Simulation summary

[r2SCAN+rVV10] one Pt atom on free-standing pristine monolayer 1H-WSe2, at 6% biaxial tension, at the transition state for passing through: structural deformation energy of the sheet = 4.26 eV
[r2SCAN+rVV10] single Re atom on freestanding 1H-phase MoSe2 monolayer with two Se vacancies on opposite faces at nearest sites, transition state for permeation through the layer: structural deformation energy of the sheet = 3.35 eV
[r2SCAN+rVV10] one Ti atom on free-standing pristine monolayer 1H-MoSe2, at the transition state for passing through (remark: the saddle is unconfirmed; the highest hop lies on one face, not in the crossing): structural deformation energy of the sheet = 4.13 eV